Calculated properties

trigonal WSSe [P-3m1, #164], ordered P-3m1 structure with 0% unlike-atom pairs
functional: PET-OMat-S+D3(BJ) (machine-learned potential)
formation energy from the elements: -0.74 eV per atom

orthorhombic InAuO [Cmme, #67]
functional: GGA-PBEsol
formation energy from the elements: -0.27 eV per atom

titanium aluminium carbide 312 MAX phase
functional: GGA-PBE
formation energy from the elements: -0.83 eV per atom

rhombohedral LaYSc$_2$O$_6$ [R32, #155]
functional: GGA-PBEsol
remark: doubtful: it includes the strain energy of another functional's geometry
formation energy from the elements: -3.56 eV per atom

La3TiBi2O9 [Cmmm]
functional: WC
formation energy from the elements: -2.24 eV per atom

orthorhombic lead aluminate [Ama2, #40]
functional: GGA-PBE
remark: doubtful: it includes the strain energy of another functional's geometry
formation energy from the elements: -2.52 eV per atom

orthorhombic ZrMoGeSi$_3$ [Amm2, #38]
functional: PET-OMat-S (machine-learned potential)
formation energy from the elements: -0.31 eV per atom

hexagonal Ag$_2$Ga [P-62m, #189]
functional: SCAN
remark: doubtful: it includes the strain energy of another functional's geometry
formation energy from the elements: -0.02 eV per atom

trigonal MoRu$_2$Co$_3$ [P3m1, #156]
functional: MACE-MPA-0 (machine-learned potential)
formation energy from the elements: 0.16 eV per atom

vacancy-ordered double perovskite potassium iodoplatinate [Fm-3m, #225]
functional: r2SCAN meta-GGA
formation energy from the elements: -1.03 eV per atom

trigonal HfSnS$_2$Se$_2$ [P3m1, #156]
functional: DFT-LDA
formation energy from the elements: -1.01 eV per atom

rhombohedral AuBiTeSe [R3m, #160]
functional: GGA-PBEsol
formation energy from the elements: -0.11 eV per atom

hexagonal Cs$_2$RbNi$_3$F$_9$ [P6$_3$/mmc, #194]
functional: PBE+U
formation energy from the elements: -2.62 eV per atom

tetragonal LiInCl$_2$ [P4/mmm, #123]
functional: GGA-PBEsol
formation energy from the elements: -1.15 eV per atom

triclinic SnGeSb$_2$Te$_5$ [P1, #1], ordered P1 structure with 56% unlike-atom pairs
functional: GGA-PBEsol
formation energy from the elements: -0.10 eV per atom

trigonal CuCdZn$_2$O$_4$ [P3m1, #156]
functional: GGA-PBE
formation energy from the elements: -1.02 eV per atom

cubic RuNi$_2$Ge [Fm-3m, #225]
functional: SevenNet-l3i5 (machine-learned potential)
formation energy from the elements: 0.05 eV per atom

rhombohedral Li$_2$NbTaO$_6$ [R-3, #148], ordered R-3 structure with 100% unlike-atom pairs
functional: SevenNet-l3i5 (machine-learned potential)
formation energy from the elements: -2.57 eV per atom

orthorhombic HfZr$_2$SnO$_8$ [C222, #21]
functional: GGA-PBE
formation energy from the elements: -2.93 eV per atom

orthorhombic NiAsSe [Immm, #71]
functional: GGA-PBE
remark: doubtful: it includes the strain energy of another functional's geometry
formation energy from the elements: -0.05 eV per atom

Mo4 S1 Se1 Te6 [P3m1]
functional: rSCAN
remark: doubtful: it includes the strain energy of another functional's geometry
formation energy from the elements: -0.40 eV per atom

ZrTi2Pb2Sn2 [Fmmm]
functional: GGA-PBEsol
remark: doubtful: it includes the strain energy of another functional's geometry
formation energy from the elements: -0.04 eV per atom

trigonal Cs$_2$In$_2$Fe$_2$O$_7$ [P-31m, #162]
functional: PBE+U
formation energy from the elements: -1.71 eV per atom

trigonal Zn$_3$SiSe [P3m1, #156]
functional: MACE-MPA-0 (machine-learned potential)
formation energy from the elements: -0.01 eV per atom